DFT results

Compound, System, Theory, Remark, "Core-level Br 3d5/2 binding-energy shift (relative to Br bonded to Ti in gaseous TiBr4, after adding the adsorbate-free surface's work function) [eV]", "Initial-state part of the Br 3d5/2 shift (relative to Br bonded to Ti in gaseous TiBr4, after adding the adsorbate-free surface's work function) [eV]", "Final-state (screening) part of the Br 3d5/2 shift (relative to Br bonded to Ti in gaseous TiBr4, after adding the adsorbate-free surface's work function) [eV]"
(2×2)-O_hcp/Ru(0001) at θ_O = 0.25, "Br atom (in Br3Ti; bonded to Ti, and to 3 Ru of the surface) of reacted TiBr4 (split into Br3Ti (on O and Ru) and Br (on Ru)), adsorbed at an areal density of 0.99/nm²", r²SCAN ΔSCF on r²SCAN+rVV10 geometries, not checked against measurements; other products may be lower, -1.43, 1.18, -2.61